r²SCAN gives Mn on Hf's site in monoclinic HfO2 in P21/c (in its lowest form at each charge) (remark: the supercell may bias an open shell's anisotropy; not checked against measurements) a dE_f/dε for biaxial strain in the (001) plane, tension positive, q = 0 of 173 meV/% and a strain coefficient of the formation energy for uniaxial stress along [100], tension positive, charge state q = 0 of 26 meV/%.
r²SCAN predicts that v(O) in magnesia (MgO) in Fm-3m, No. 225 (most stable geometry for each charge state) (remark: the supercell may bias an open shell's anisotropy; not checked against measurements) has a rate of change of the formation energy with equibiaxial tensile strain in (001), charge +1, Fermi level at the top of the valence band of -39 meV/% and a rate of change of formation energy with axial tensile strain, stress applied along [110] only, charge +1, electron chemical potential at the valence band maximum of -18 meV/%.
r²SCAN gives Mn(Ga) in β-gallium(III) oxide (most stable geometry for each charge state) (remark: the supercell may bias an open shell's anisotropy; not checked against measurements) a dE_f/dε for biaxial strain in the (001) plane, tension positive, q = 0 of -20 meV/% and a strain coefficient of the formation energy for uniaxial stress along [100], tension positive, charge state q = 0 of 21 meV/%.
DD-r2SCAN gives the v(Sc)-v(O) complex in cubic scandia (most stable geometry for each charge state) (remark: the supercell may bias an open shell's anisotropy; not checked against measurements) a (dE_f/dε_∥)_min over orientations, (001) biaxial strain, tension positive, q = -2, E_F = E_VBM of -104 meV/%, a (dE_f/dε_∥)_max over orientations, (001) biaxial strain, tension positive, q = -2, E_F = E_VBM of -63 meV/%, a strain derivative of the defect formation energy for uniaxial stress along [110] (tensile strain positive), charge state -2, E_F at the VBM, minimum over defect orientations of -65 meV/% and a formation energy change per unit tensile strain under [110] uniaxial stress, highest value over orientations, q = -2, E_F at the valence band maximum of 4 meV/%.
HSE gives the C(O)-B(Si) complex in alpha-quartz silicon dioxide in P3221, No. 154 (most stable geometry for each charge state) (remark: the supercell may bias an open shell's anisotropy; not checked against measurements) a dE_f/dε for biaxial strain in the (001) plane, tension positive, q = 0 of 164 meV/%, a dE_f/dε for uniaxial stress ∥ [100] (ε > 0 in tension, q = 0, min. over orientations) of 38 meV/% and a strain derivative of the defect formation energy for uniaxial stress along [100] (tensile strain positive), charge state 0, maximum over defect orientations of 160 meV/%.
DD-r2SCAN predicts that the H(i)-v(Si) complex in disilicon dinitride oxide (Si2N2O) in Cmc21, No. 36 (most stable geometry for each charge state) (remark: the supercell may bias an open shell's anisotropy; not checked against measurements) has a rate of change of the formation energy with equibiaxial tensile strain in (001), charge -2, Fermi level at the top of the valence band of -101 meV/% and a rate of change of formation energy with axial tensile strain, stress applied along [100] only, charge -2, electron chemical potential at the valence band maximum of -81 meV/%.
DD-r2SCAN gives Rh(Ga) in IGZO (InGaZnO4) in P2/m, No. 10 (ordered cations, ground-state configuration in each charge state) (remark: the supercell may bias an open shell's anisotropy; not checked against measurements) a rate of change of the formation energy with equibiaxial tensile strain in (001), charge +1, Fermi level at the top of the valence band of -2 meV/% and a rate of change of formation energy with axial tensile strain, stress applied along [100] only, charge +1, electron chemical potential at the valence band maximum of 27 meV/%.
HSE gives the O(i)-O(i) complex in monoclinic zirconium dioxide (most stable geometry for each charge state) (remark: the supercell may bias an open shell's anisotropy; not checked against measurements) a rate of change of the formation energy with equibiaxial tensile strain in (001), charge +1, Fermi level at the top of the valence band of -84 meV/% and a rate of change of formation energy with axial tensile strain, stress applied along [100] only, charge +1, electron chemical potential at the valence band maximum of -4 meV/%.